DFT results

Q: What does r²SCAN with spin–orbit coupling give for electron carriers in TlPt5As in P4/mmm, no. 123 (remark: The undoped crystal's own electrons and holes change the coefficient by 10 μV/K or more up to 10²¹ per cm³ at 300 K, up to 10²¹ at 600 K and up to 10²¹ at 900 K, and the second set's often at heavier doping and lower temperature too. Those values hang on the overlap, and on giving electrons and holes the same relaxation time. r2SCAN can close a real gap. HSE06 gives these bands no gap)?
A: The Seebeck coefficient at 300 K (doping 1e+18 per cm³) is -2 μV/K, the Seebeck coefficient at 300 K (doping 1e+19 per cm³) is -2 μV/K, the Seebeck coefficient at 300 K (doping 1e+20 per cm³) is -3 μV/K and the Seebeck coefficient at 300 K (doping 1e+21 per cm³) is -6 μV/K.